formula	case	functional	remark	result
amorphous In-Ga-Zn oxide (In:Ga:Zn = 3:2:1)	Ga atom (bonded to 6 O; 3.91 Å from the defect) at an O vacancy (charge 0; the missing O was bonded to 1 In, 2 Ga and 1 Zn; nearest metals Ga at 1.8 Å, In at 1.8 Å, Zn at 2.5 Å, Ga at 2.5 Å and Ga at 3.5 Å)	HSE06 on r²SCAN geometries	such values missed their lab check; a learned potential made the glass	⁷¹Ga quadrupole coupling C_Q (eQV_zz/h) 16.1 MHz
α-cristobalite SiO2(101) with a single-silanol density of 4.9 nm⁻²	band of the O-H stretch of weakly hydrogen-bonded OH bonded to Si (one mode per cell) at the reacting site before the step O-SiMe3* + ZnEt2 → O-ZnEt* + SiMe3Et (earlier: SiMe3(NMe2) binds at O-H and loses NMe2 as HNMe2), A_cell = 1.6 nm²	rev-vdW-DF2	-	bond length averaged over the stretching bonds 0.976 Å
gaseous MoCl3(NCMe)2	name: bis(acetonitrile)trichloromolybdenum	r²SCAN-D4//ωB97X-D3(BJ)	not checked against measurements; a ground state's spin is unsure	vertical detachment energy (VDE) of the anion as a loosely bound fragment complex 2.94 eV
interstitially incorporated Co in amorphous GeSe	charge state q = -1, electron chemical potential at midgap, average over the cells' most stable sites	PBEsol on r²SCAN geometries	not checked against measurements; a learned potential made the glass; charge or spin leaves the guest in some cells	solution energy relative to bulk Co 0.05 eV; incorporation energy relative to an isolated Co atom -5.77 eV